First-principles data

## sublimation Ga2(NHtBu)2Cl4(s) → Ga2(NHtBu)2Cl4(g), molecular crystal, space group P21/c, 2 formula units per primitive cell
r2SCAN+rVV10//rev-vdW-DF2 results
remark: the same calculation in rev-vdW-DF2 missed its lab check on differences between like compounds
E$_{sub}$ (no ZPE or thermal corrections): 125.7 kJ/mol
sublimation enthalpy ΔH$_{sub}$ at 298 K: 121.8 kJ/mol

## solid Sn(C10H22Se2)Cl4 (C10H22Se2 has SMILES CCCC[Se]CC[Se]CCCC), molecular crystal, space group C2/c, 2 formula units per primitive cell
rev-vdW-DF2 results
remark: this method missed its lab check on differences between like compounds; this functional's sublimation energies depend on the pseudopotentials
E$_{sub}$ (no ZPE or thermal corrections): 185.8 kJ/mol
sublimation enthalpy ΔH$_{sub}$ at 298 K: 181.5 kJ/mol
energy required to separate the crystal into isolated molecules frozen at their crystal geometry: 198.1 kJ/mol
molecular relaxation energy (gas-phase minimum minus isolated molecule at its crystal geometry): -12.4 kJ/mol

## solid Ru(C9H12)(acac)2 (C9H12 has SMILES C1=CC2CC=CC(C1)C2), molecular crystal, space group P-1, 2 formula units per primitive cell
rev-vdW-DF2 results
remark: this method missed its lab check on differences between like compounds; this functional's sublimation energies depend on the pseudopotentials
E$_{sub}$ (no ZPE or thermal corrections): 136.9 kJ/mol
sublimation enthalpy at 298 K, estimated as the static lattice energy magnitude minus 2RT: 132.0 kJ/mol
energy required to separate the crystal into isolated molecules frozen at their crystal geometry: 141.9 kJ/mol
molecular relaxation energy (gas-phase minimum minus isolated molecule at its crystal geometry): -5.0 kJ/mol

## solid Mo(C20H30Si)H2 (C20H30Si has SMILES Cc1c(C)c(C)[c-]([Si](C)(C)[c-]2c(C)c(C)c(C)c2C)c1C), molecular crystal, space group P-1, 4 formula units per primitive cell, hypothetical packing copied from the W analogue
rev-vdW-DF2 results
remark: this method missed its lab check on differences between like compounds; this functional's sublimation energies depend on the pseudopotentials
E$_{sub}$ (no ZPE or thermal corrections): 134.1 kJ/mol
sublimation enthalpy at 298 K, estimated as the static lattice energy magnitude minus 2RT: 129.1 kJ/mol
energy required to separate the crystal into isolated molecules frozen at their crystal geometry: 137.0 kJ/mol
molecular relaxation energy (gas-phase minimum minus isolated molecule at its crystal geometry): -2.9 kJ/mol

## solid Ti(C8H11)2Cl2 (C8H11 has SMILES Cc1c[c-](C)cc1C), molecular crystal, space group C2/c, 2 formula units per primitive cell
r2SCAN-D4//rev-vdW-DF2 results
remark: the same calculation in rev-vdW-DF2 missed its lab check on differences between like compounds
E$_{sub}$ (no ZPE or thermal corrections): 121.8 kJ/mol
sublimation enthalpy at 298 K, estimated as the static lattice energy magnitude minus 2RT: 116.8 kJ/mol
ΔE$_{disp}$ (D4 part of the static sublimation energy): 72.4 kJ/mol

## AsCl$_{3}$ in the solid state, molecular crystal, space group P212121, 4 formula units per primitive cell
r2SCAN-D4//rev-vdW-DF2 results
remark: the same calculation in rev-vdW-DF2 missed its lab check on differences between like compounds
E$_{sub}$ (no ZPE or thermal corrections): 52.7 kJ/mol
sublimation enthalpy ΔH$_{sub}$ at 298 K: 47.8 kJ/mol
ΔE$_{disp}$ (D4 part of the static sublimation energy): 28.7 kJ/mol

## solid Mo(C5H5)(allyl)(CO)2, molecular crystal, space group P21/c, 8 formula units per primitive cell, hypothetical packing copied from the Cr analogue, an ordered model of a disordered crystal
r2SCAN-D4//rev-vdW-DF2 results
remark: the same calculation in rev-vdW-DF2 missed its lab check on differences between like compounds
E$_{sub}$ (no ZPE or thermal corrections): 87.0 kJ/mol
sublimation enthalpy at 298 K, estimated as the static lattice energy magnitude minus 2RT: 82.1 kJ/mol
ΔE$_{disp}$ (D4 part of the static sublimation energy): 50.0 kJ/mol

## solid Ti(C12H20N)(C7H7) (C12H20N has SMILES CC(C)(C)c1ccc(C(C)(C)C)[n-]1, C7H7 has SMILES C1=CC=C[CH-]C=C1), molecular crystal, space group P21/c, 4 formula units per primitive cell, hypothetical packing copied from the Zr analogue
PBE0-D4//rev-vdW-DF2 results
remark: the same calculation in rev-vdW-DF2 missed its lab check on differences between like compounds
E$_{sub}$ (no ZPE or thermal corrections): 99.0 kJ/mol
sublimation enthalpy at 298 K, estimated as the static lattice energy magnitude minus 2RT: 94.1 kJ/mol
ΔE$_{disp}$ (D4 part of the static sublimation energy): 110.4 kJ/mol

## solid Hf(C11H19O4)2(NEt2)2 (C11H19O4 has SMILES CC(C)(C)OC(=O)C=C([O-])OC(C)(C)C), molecular crystal, space group P-1, 4 formula units per primitive cell, an ordered model of a disordered crystal
PBE0-D4//rev-vdW-DF2 results
remark: the same calculation in rev-vdW-DF2 missed its lab check on differences between like compounds
E$_{sub}$ (no ZPE or thermal corrections): 140.6 kJ/mol
sublimation enthalpy at 298 K, estimated as the static lattice energy magnitude minus 2RT: 135.6 kJ/mol
ΔE$_{disp}$ (D4 part of the static sublimation energy): 159.8 kJ/mol

## solid Al(C8H20N3)H2 (C8H20N3 has SMILES CN(C)CC[N-]CCN(C)C), molecular crystal, space group Pbcn, 4 formula units per primitive cell
PBE0-D4//rev-vdW-DF2 results
remark: the same calculation in rev-vdW-DF2 missed its lab check on differences between like compounds
E$_{sub}$ (no ZPE or thermal corrections): 79.8 kJ/mol
sublimation enthalpy at 298 K, estimated as the static lattice energy magnitude minus 2RT: 74.8 kJ/mol
ΔE$_{disp}$ (D4 part of the static sublimation energy): 76.4 kJ/mol

## sublimation Al2(C9H10NO)2(Me)4(s) → Al2(C9H10NO)2(Me)4(g) (C9H10NO has SMILES [O-]C1CCCc2cccnc21), molecular crystal, space group C2, 1 formula unit per primitive cell, an ordered model of a disordered crystal
r2SCAN-D4//rev-vdW-DF2 results
remark: the same calculation in rev-vdW-DF2 missed its lab check on differences between like compounds
E$_{sub}$ (no ZPE or thermal corrections): 168.5 kJ/mol
sublimation enthalpy at 298 K, estimated as the static lattice energy magnitude minus 2RT: 163.6 kJ/mol
ΔE$_{disp}$ (D4 part of the static sublimation energy): 102.2 kJ/mol

## solid Ti(C10H11)Cl3 (C10H11 has SMILES c1cc2c([cH-]1)C1CCC2C1), molecular crystal, space group Pca21, 4 formula units per primitive cell
r2SCAN-D4//rev-vdW-DF2 results
remark: the same calculation in rev-vdW-DF2 missed its lab check on differences between like compounds
E$_{sub}$ (no ZPE or thermal corrections): 96.6 kJ/mol
sublimation enthalpy at 298 K, estimated as the static lattice energy magnitude minus 2RT: 91.6 kJ/mol
ΔE$_{disp}$ (D4 part of the static sublimation energy): 55.5 kJ/mol

## sublimation 1/2 Mg2(dmamp)2(acac)2(s) → MgC11H21NO3(g), molecular crystal, space group P-1, 1 formula unit per primitive cell
r2SCAN+rVV10//rev-vdW-DF2 results
remark: the same calculation in rev-vdW-DF2 missed its lab check on differences between like compounds
E$_{sub}$ (no ZPE or thermal corrections): 203.3 kJ/mol
sublimation enthalpy ΔH$_{sub}$ at 298 K: 197.6 kJ/mol

## solid Ru(C14H16) (C14H16 has SMILES CC(CCc1ccc[cH-]1)c1ccc[cH-]1), molecular crystal, space group P21/c, 4 formula units per primitive cell, hypothetical packing copied from the Fe analogue
r2SCAN+rVV10//rev-vdW-DF2 results
remark: the same calculation in rev-vdW-DF2 missed its lab check on differences between like compounds
E$_{sub}$ (no ZPE or thermal corrections): 111.2 kJ/mol
sublimation enthalpy at 298 K, estimated as the static lattice energy magnitude minus 2RT: 106.2 kJ/mol

## solid Cr(C5H4Me)2, molecular crystal, space group P21/c, 4 formula units per primitive cell
r2SCAN-D4//rev-vdW-DF2 results
remark: the same calculation in rev-vdW-DF2 missed its lab check on differences between like compounds
E$_{sub}$ (no ZPE or thermal corrections): 85.3 kJ/mol
sublimation enthalpy at 298 K, estimated as the static lattice energy magnitude minus 2RT: 80.4 kJ/mol
ΔE$_{disp}$ (D4 part of the static sublimation energy): 53.4 kJ/mol

## Fe(C$_{5}$H$_{5}$)$_{2}$ in the solid state, molecular crystal, space group P21/c, 2 formula units per primitive cell
r2SCAN+rVV10//rev-vdW-DF2 results
remark: the same calculation in rev-vdW-DF2 missed its lab check on differences between like compounds
E$_{sub}$ (no ZPE or thermal corrections): 81.7 kJ/mol
sublimation enthalpy ΔH$_{sub}$ at 298 K: 76.4 kJ/mol

## solid Ta(C5Me5)(C7H7) (C7H7 has SMILES C1=CC=C[CH-]C=C1), molecular crystal, space group Pnma, 4 formula units per primitive cell, an ordered model of a disordered crystal
r2SCAN+rVV10//rev-vdW-DF2 results
remark: the same calculation in rev-vdW-DF2 missed its lab check on differences between like compounds
E$_{sub}$ (no ZPE or thermal corrections): 120.4 kJ/mol
sublimation enthalpy at 298 K, estimated as the static lattice energy magnitude minus 2RT: 115.4 kJ/mol

## solid Al(iPr-amd)3, molecular crystal, space group R3, 1 formula unit per primitive cell, hypothetical packing copied from the In analogue, an ordered model of a disordered crystal
r2SCAN-D4//rev-vdW-DF2 results
remark: the same calculation in rev-vdW-DF2 missed its lab check on differences between like compounds
E$_{sub}$ (no ZPE or thermal corrections): 126.6 kJ/mol
sublimation enthalpy ΔH$_{sub}$ at 298 K: 123.2 kJ/mol
ΔE$_{disp}$ (D4 part of the static sublimation energy): 93.4 kJ/mol

## Os(C$_{5}$H$_{5}$)$_{2}$ in the solid state, molecular crystal, space group Pnma, 4 formula units per primitive cell, hypothetical packing copied from the Ru analogue
r2SCAN-D4//rev-vdW-DF2 results
remark: the same calculation in rev-vdW-DF2 missed its lab check on differences between like compounds
E$_{sub}$ (no ZPE or thermal corrections): 88.1 kJ/mol
sublimation enthalpy ΔH$_{sub}$ at 298 K: 81.8 kJ/mol
ΔE$_{disp}$ (D4 part of the static sublimation energy): 51.2 kJ/mol

## solid Al(C19H36N3)Cl2 (C19H36N3 has SMILES CC(C)N(C(=NC1CCCCC1)[N-]C1CCCCC1)C(C)C), molecular crystal, space group C2/c, 2 formula units per primitive cell
r2SCAN+rVV10//rev-vdW-DF2 results
remark: the same calculation in rev-vdW-DF2 missed its lab check on differences between like compounds
E$_{sub}$ (no ZPE or thermal corrections): 161.1 kJ/mol
sublimation enthalpy at 298 K, estimated as the static lattice energy magnitude minus 2RT: 156.1 kJ/mol

## solid Sb4O6 (SMILES [O]1[Sb]2[O][Sb]3[O][Sb]1[O][Sb]([O]2)[O]3), molecular crystal, space group Fd-3m, 2 formula units per primitive cell
PBE0-D4//rev-vdW-DF2 results
remark: the same calculation in rev-vdW-DF2 missed its lab check on differences between like compounds
E$_{sub}$ (no ZPE or thermal corrections): 245.5 kJ/mol
sublimation enthalpy ΔH$_{sub}$ at 298 K: 242.2 kJ/mol
ΔE$_{disp}$ (D4 part of the static sublimation energy): 177.1 kJ/mol

## solid Co(C8H8)(C5H5) (C8H8 has SMILES C1=CC=CC=CC=C1), molecular crystal, space group P21/c, 4 formula units per primitive cell
PBE0-D4//rev-vdW-DF2 results
remark: the same calculation in rev-vdW-DF2 missed its lab check on differences between like compounds
E$_{sub}$ (no ZPE or thermal corrections): 88.4 kJ/mol
sublimation enthalpy at 298 K, estimated as the static lattice energy magnitude minus 2RT: 83.5 kJ/mol
ΔE$_{disp}$ (D4 part of the static sublimation energy): 95.1 kJ/mol

## sublimation 1/2 Ir2(cod)2(OEt)2(s) → IrC10H17O(g), molecular crystal, space group P2/c, 2 formula units per primitive cell
rev-vdW-DF2 results
remark: this method missed its lab check on differences between like compounds; this functional's sublimation energies depend on the pseudopotentials
E$_{sub}$ (no ZPE or thermal corrections): 215.7 kJ/mol
sublimation enthalpy at 298 K, estimated as the static lattice energy magnitude minus 2RT: 210.7 kJ/mol

## sublimation 1/2 Ga2(NEt2)2H4(s) → GaC4H12N(g), molecular crystal, space group P21/c, 2 formula units per primitive cell, hypothetical packing copied from the Al analogue
r2SCAN-D4//rev-vdW-DF2 results
remark: the same calculation in rev-vdW-DF2 missed its lab check on differences between like compounds
E$_{sub}$ (no ZPE or thermal corrections): 143.0 kJ/mol
sublimation enthalpy at 298 K, estimated as the static lattice energy magnitude minus 2RT: 138.0 kJ/mol